HSE06 predicts that a Sb_{Cr} center in bcc chromium metal (1/32 substitution) has a density of states within about 0.4 eV of the Fermi level of 0.395 states/eV per atom.

HISS predicts that YInSe2 (11-20) [#160] (film 4.0 angstroms in thickness) has an ionization potential of 5.96 eV.

PET-OMat-S (machine-learned potential) gives Li6NCl3 (11-20) [#164] (film 5.4 angstroms in thickness) a surface energy of 0.38 J/m2.

HSE06 predicts that Hf3Ti5C2N4 [#1] has a density of states within about 0.4 eV of the Fermi level of 0.264 states/eV per atom.

LDA gives the (100) surface of SrZn2AlSi [I4mm] (4.2 Å film) a density of states within about 0.2 eV of the Fermi level of 0.465 states/eV per atom.

PBEsol gives SrCo2Ga2 (100) [#129] (film 8.3 angstroms in thickness) a density of states within about 0.2 eV of the Fermi level of 0.829 states/eV per atom, a spin polarisation near the Fermi level of -38.98 % and a largest spin moment on one atom of 1.238 μB.

r2SCAN+rVV10 predicts that V5Ir (100) [#65] (film 8.5 angstroms in thickness) has a theoretical band gap of 0.00 eV.

mBEEF predicts that a Hf_{W} center (12-fold site) in β-tungsten (1/32 substitution) has a density of states within about 0.4 eV of the Fermi level of 0.466 states/eV per atom.

LDA gives Zr3CoGe2 (001) [#62] (film 10.4 angstroms in thickness) a work function of 4.26 eV.

N12 gives a Vac_{Ga}^{0} center (11-fold site) in Pt6Ga8Si [#148] (relative to the pure elements, supercell of 30 atoms) (remark: doubtful: it includes the strain energy of another functional's geometry) a formation energy of 1.36 eV.

PBEsol gives PtPd4Cu4 [#139] a density of states within about 0.2 eV of the Fermi level of 0.818 states/eV per atom.

Experimentally, SrB6 (Pm-3m) has a formation enthalpy of -50.4 kcal/mol (298 K). TPSS gives strontium hexaboride [#221] (remark: doubtful: it includes the strain energy of another functional's geometry) a formation energy of -0.48 eV/atom.

r²SCAN predicts that a Cr_{Ru} center in modified-fluorite ruthenium(IV) oxide (1/8 substitution) (remark: doubtful) has a lattice constant a of 4.837 Å, a mean distance from the doped site to its 6 nearest neighbours of 1.987 Å and a change in volume per atom of -0.072 %.

BEEF-vdW gives TiVO4 [#19] (remark: doubtful: it includes the strain energy of another functional's geometry) a formation energy of -2.69 eV/atom.

r2SCAN+rVV10 gives BaPbTi2O6 [Pmm2] an electron effective mass of 0.82 m_e.

PBEsol predicts that MnFeSn4 (100) [#97] (film 6.5 angstroms in thickness) has a work function of 4.22 eV.

r2SCAN+SOC gives IrPtGe2 [#11] (remark: doubtful: it includes the strain energy of another functional's geometry) a formation energy of -0.42 eV/atom.

PBEsol gives a neutral Si vacancy (4-fold site) in Ca2TaIr4Si3 [P-4m2] (30-atom cell, from the pure elements) a formation energy of 3.06 eV.

HSE06 gives Ba2GaSn6 (110) [#225] (film 7.2 angstroms in thickness) (remark: doubtful) a density of states within about 0.2 eV of the Fermi level of 0.472 states/eV per atom.

PBEsol gives rock-salt americium phosphide (110) (film 6.0 angstroms in thickness) a density of states within about 0.2 eV of the Fermi level of 1.450 states/eV per atom, a spin polarisation near the Fermi level of 80.69 % and a largest spin moment on one atom of 6.004 μB.

PET-OMat-S (machine-learned potential) gives In4Au8BiSb3 [#42] a bulk modulus of 67 GPa.

LDA predicts that PdNi4 (100) [#12] (film 7.2 angstroms in thickness) (remark: doubtful: it includes the strain energy of another functional's geometry) has a surface energy of 2.78 J/m2.

PET-MAD-S 1.6 (machine-learned potential) predicts that a Se_{Ta}^{0} center (site 3 of 3) in Ta3MoS7Se [#160] (relative to the pure elements, supercell of 36 atoms) (remark: doubtful: it includes the strain energy of another functional's geometry) has a formation energy of 5.21 eV.

MACE-MPA-0 (machine-learned potential) predicts that Sc4O [#64] has a shear modulus (Hill average) of 43.44 GPa, a Young's modulus (Hill average) of 110.9 GPa, a Poisson's ratio (Hill average) of 0.277, a longitudinal speed of sound in a polycrystal of 6.480 km/s, a transverse speed of sound in a polycrystal of 3.599 km/s and an elastic Debye temperature of 444.2 K.